* tetragonal Cs₂HfBrCl₅ (I4mm): r²SCAN+rVV10 average electron effective mass 2.10 mₑ
* monoclinic Rb₂UOs₃O₁₂ (C2): r²SCAN average atomic basin volume of rubidium from Bader analysis 29.3 Å^3, average atomic basin volume of uranium from Bader analysis 14.3 Å^3, average atomic basin volume of osmium from Bader analysis 10.4 Å^3, average atomic basin volume of oxygen from Bader analysis 14.4 Å^3
* orthorhombic Ca₂Pt₂Sn (Immm): r²SCAN V/N 22.6 Å^3/atom
* orthorhombic BiIn₂RuO₈ (Cmmm): r²SCAN Pugh's ratio B/G 2.51, compressional wave velocity 6.01 km/s, shear wave velocity 3.06 km/s, Debye-averaged speed of sound 3.43 km/s, TD 439 K, κph,min 1.2 W/(m·K)